Computed values

Q: What does HISS give for extra O atom at an interstitial site near the amorphous Al2O3/amorphous InGaZn4O7 interface (6.7 Å into the amorphous InGaZn4O7 from interface 1, bonded to 2 O at charge +2, bonded to 1 Ga + 1 In + 2 Zn at charge -2) (remark: one site in one model; a metastable level in HSE06; the same calculation in HSE06 missed its lab check)?
A: The Fermi level above the amorphous InGaZn4O7 VBM at which charge states +2 and +1 have equal formation energy is 1.30 eV, the Fermi level above the amorphous InGaZn4O7 VBM at which charge states +1 and 0 have equal formation energy is 1.19 eV and the Fermi level above the amorphous InGaZn4O7 VBM at which charge states -1 and -2 have equal formation energy is 1.54 eV.